Calculated properties

We ran AM05 on Ti3Sn in Pm-3m and found that its volume is 17.4 Å³/atom.